a-In–Ga–Zn–O with cation ratio In:Ga:Zn = 1:2:1, O atom (bonded to 1 In and 3 Ga; to 1 In and 2 Ga without the defect; 2.55 Å from the defect) at an O vacancy holding two H (charge +2; as one H on metal and a hydroxyl; the missing O was bonded to 1 In, 1 Ga and 1 Zn; nearest metals Zn at 1.9 Å, Ga at 2.1 Å, In at 2.9 Å, Ga at 3.3 Å and Ga at 3.3 Å) by DFT (r2SCAN) (remark: not checked against measurements; a learned potential made the glass; without the cell's charged background, about 0.2 eV higher per unit of positive charge; with the core hole its sign may differ) → initial-state O 1s binding-energy shift (relative to its element's mean in the defect-free film) 0.92 eV, initial-state O 1s binding-energy shift (relative to the same atom without the defect) 1.05 eV
low-density a-InGaZnO4 (ρ = 4.75 g/cm³), O atom (bonded to 2 In and 1 Ga; 3.16 Å from the defect) at interstitial H (charge -1; as a hydroxyl; nearest metals Zn at 2.6 Å, Zn at 2.7 Å, In at 3.0 Å, Ga at 3.5 Å and In at 3.8 Å) by DFT (r2SCAN) (remark: not checked against measurements; a learned potential made the glass; the structure isn't a minimum in HSE06; metals trap two of the electrons, and in HSE06 such forms are almost never as stable as charge +1; includes a lasting rearrangement of the glass; without the cell's charged background, about 0.2 eV higher per unit of positive charge; with the core hole its sign may differ) → initial-state O 1s binding-energy shift (relative to its element's mean in the defect-free film) 0.02 eV, initial-state O 1s binding-energy shift (relative to the same atom without the defect) -0.10 eV
amorphous In-Ga-Zn oxide (In:Ga:Zn = 2:1:1), O atom (bonded to 1 In, 2 Ga and 1 Zn; 3.85 Å from the defect) at interstitial H (charge -1; as H on metal; nearest metals In at 1.8 Å, Ga at 1.9 Å, Ga at 2.7 Å, Ga at 3.2 Å and In at 3.2 Å) by DFT (r2SCAN) (remark: not checked against measurements; a learned potential made the glass; the structure isn't a minimum in HSE06; usually not the lowest form at this charge; includes a lasting rearrangement of the glass; without the cell's charged background, about 0.2 eV higher per unit of positive charge; with the core hole its sign may differ) → initial-state O 1s binding-energy shift (relative to its element's mean in the defect-free film) -0.28 eV, initial-state O 1s binding-energy shift (relative to the same atom without the defect) -0.34 eV
amorphous In-Ga-Zn oxide (In:Ga:Zn = 1:3:6), O atom (of a hydroxyl; neighbours Zn at 2.03 Å (which has 5 O), Zn at 2.19 Å (4 O), In at 2.28 Å (6 O); H at 0.982 Å; 0.98 Å from the defect) at an O vacancy holding two H (charge +2; as one H on metal and a hydroxyl; the missing O was bonded to 2 Ga and 1 Zn; nearest metals Ga at 1.8 Å, Ga at 1.9 Å, Zn at 2.6 Å, Zn at 3.2 Å and Ga at 3.4 Å) by DFT (r2SCAN) (remark: not checked against measurements; a learned potential made the glass; without the cell's charged background, about 0.2 eV higher per unit of positive charge; with the core hole its sign may differ) → initial-state O 1s binding-energy shift (relative to its element's mean in the defect-free film) 1.04 eV, initial-state O 1s binding-energy shift (relative to the same atom without the defect) 1.91 eV
amorphous Ga-Zn-O with Ga:Zn = 1:2, O atom (bonded to 4 Zn; 2.71 Å from the defect) at an O vacancy (charge 0; the missing O was bonded to 4 Zn; nearest metals Zn at 1.4 Å, Zn at 1.4 Å, Zn at 1.7 Å, Zn at 3.1 Å and Zn at 3.4 Å) by DFT (r2SCAN) (remark: not checked against measurements; a learned potential made the glass; with the core hole its sign may differ) → initial-state O 1s binding-energy shift (relative to its element's mean in the defect-free film) 0.00 eV, initial-state O 1s binding-energy shift (relative to the same atom without the defect) -0.10 eV
amorphous In-Zn-O with In:Zn = 1:5, O vacancy (charge 0) by DFT (r2SCAN) (remark: not checked against measurements; a learned potential made the glass; with the core hole its sign may differ; some sites may ionize in a larger cell; some sites include a lasting rearrangement of the glass) → initial-state O 1s binding-energy shift (averaged over the O within 4 Å of the defect, relative to the same atoms without it, mean over 24 sites) 0.07 eV, initial-state O 1s binding-energy shift (averaged over the O within 4 Å of the defect, relative to the same atoms without it, lowest of 24 sites) -0.04 eV, initial-state O 1s binding-energy shift (averaged over the O within 4 Å of the defect, relative to the same atoms without it, highest of 24 sites) 0.23 eV, scatter (1σ) of the initial-state O 1s binding-energy shift (among 24 sites, each averaged over the O within 4 Å of the defect, relative to the same atoms without it) 0.07 eV
a-In–Ga–Zn–O with cation ratio In:Ga:Zn = 5:1:3, O atom (bonded to 1 In and 2 Zn; 3.85 Å from the defect) at an O vacancy holding two H (charge +2; as one H on metal and a hydroxyl; the missing O was bonded to 2 In, 1 Ga and 1 Zn; nearest metals In at 2.2 Å, Zn at 2.2 Å, In at 2.3 Å, Ga at 2.3 Å and In at 3.4 Å) by DFT (r2SCAN) (remark: not checked against measurements; a learned potential made the glass; without the cell's charged background, about 0.2 eV higher per unit of positive charge; with the core hole its sign may differ) → initial-state O 1s binding-energy shift (relative to its element's mean in the defect-free film) -0.76 eV, initial-state O 1s binding-energy shift (relative to the same atom without the defect) -0.03 eV
amorphous In-Ga-O with In:Ga = 1:5, O atom (bonded to 1 In and 3 Ga; to 1 In and 2 Ga without the defect; 2.64 Å from the defect) at an O vacancy with two H 4.0 and 5.8 Å away (charge +2; as one H on metal and a hydroxyl; the missing O was bonded to 3 Ga; the metals nearest to the vacant site are Ga at 2.1 Å, Ga at 2.2 Å, Ga at 2.6 Å, Ga at 2.8 Å and Ga at 3.0 Å) by DFT (r2SCAN) (remark: not checked against measurements; a learned potential made the glass; includes a lasting rearrangement of the glass; without the cell's charged background, about 0.2 eV higher per unit of positive charge; with the core hole its sign may differ) → initial-state O 1s binding-energy shift (relative to its element's mean in the defect-free film) 0.03 eV, initial-state O 1s binding-energy shift (relative to the same atom without the defect) -0.13 eV
a-In–Ga–Zn–O with cation ratio In:Ga:Zn = 1:1:4, O atom (bonded to 2 In and 2 Zn; 3.43 Å from the defect) at an O vacancy holding one H (charge -1; as H on metal; the missing O was bonded to 1 In and 2 Zn; nearest metals Zn at 1.6 Å, Zn at 1.8 Å, In at 1.8 Å, In at 2.8 Å and Zn at 2.8 Å) by DFT (r2SCAN) (remark: not checked against measurements; a learned potential made the glass; metals trap two of the electrons, and in HSE06 such forms are almost never as stable as charge +1; without the cell's charged background, about 0.2 eV higher per unit of positive charge; with the core hole its sign may differ) → initial-state O 1s binding-energy shift (relative to its element's mean in the defect-free film) -0.38 eV, initial-state O 1s binding-energy shift (relative to the same atom without the defect) -0.03 eV
a-In–Ga–Zn–O with cation ratio In:Ga:Zn = 4:1:1, O atom (bonded to 4 In; 3.20 Å from the defect) at interstitial H (charge +1; as a hydroxyl; nearest metals In at 2.5 Å, In at 2.5 Å, In at 2.8 Å, In at 3.0 Å and In at 3.3 Å) by DFT (r2SCAN) (remark: not checked against measurements; a learned potential made the glass; without the cell's charged background, about 0.2 eV higher per unit of positive charge; with the core hole its sign may differ) → initial-state O 1s binding-energy shift (relative to its element's mean in the defect-free film) -0.10 eV, initial-state O 1s binding-energy shift (relative to the same atom without the defect) 0.03 eV
amorphous In-Zn-O with In:Zn = 1:3, O atom (bonded to 3 Zn; to 4 Zn without the defect; 1.65 Å from the defect) at interstitial H (charge +1; as a hydroxyl; nearest metals Zn at 2.4 Å, Zn at 2.5 Å, In at 2.6 Å, In at 2.9 Å and Zn at 2.9 Å) by DFT (r2SCAN) (remark: not checked against measurements; a learned potential made the glass; includes a lasting rearrangement of the glass; without the cell's charged background, about 0.2 eV higher per unit of positive charge; with the core hole its sign may differ) → initial-state O 1s binding-energy shift (relative to its element's mean in the defect-free film) -0.31 eV, initial-state O 1s binding-energy shift (relative to the same atom without the defect) -0.03 eV
amorphous Ga-Zn-O with Ga:Zn = 1:5, O atom (bonded to 4 Zn; 3.20 Å from the defect) at an O vacancy holding one H (charge +1; as H on metal; the missing O was bonded to 4 Zn; nearest metals Zn at 1.8 Å, Zn at 1.9 Å, Zn at 2.6 Å, Zn at 2.7 Å and Zn at 3.1 Å) by DFT (r2SCAN) (remark: not checked against measurements; a learned potential made the glass; without the cell's charged background, about 0.2 eV higher per unit of positive charge; with the core hole its sign may differ) → initial-state O 1s binding-energy shift (relative to its element's mean in the defect-free film) -0.14 eV, initial-state O 1s binding-energy shift (relative to the same atom without the defect) -0.14 eV